Computed values

At the r²SCAN level, the (100) surface of RbKCO<sub>3</sub> (C2/c) shows a surface energy per unit area of 0.4 J/m2.
At the r²SCAN+rVV10 level, the (110) surface of LiSiF<sub>5</sub> (C2/c) shows a surface energy per unit area of 0.4 J/m2.
According to r²SCAN, the (11-22) surface of MgCo<sub>6</sub>Ge<sub>6</sub> (P6/mmm) (without spin polarization) has a surface energy per unit area of 1.6 J/m2.
At the r²SCAN level, the (210) surface of SrAuIn (Pnma) shows a surface energy per unit area of 0.7 J/m2.
At the r²SCAN level, the (001) surface of CrO<sub>2</sub> (Pnma) shows a surface energy per unit area of 0.8 J/m2.
According to r²SCAN+rVV10, the (10-17) surface of Dy<sub>5</sub>Se<sub>4</sub> (R-3m) (remark: perhaps lowered by a distortion) has a surface energy per unit area of 0.8 J/m2.
At the r²SCAN level, the (110) surface of Ba<sub>2</sub>AgZn<sub>3</sub> (Fmmm) shows a surface energy per unit area of 0.6 J/m2.
According to r²SCAN, the (11-20) surface of Zr<sub>2</sub>Fe<sub>3</sub>Ge (P6<sub>3</sub>/mmc) has a surface energy per unit area of 2.1 J/m2.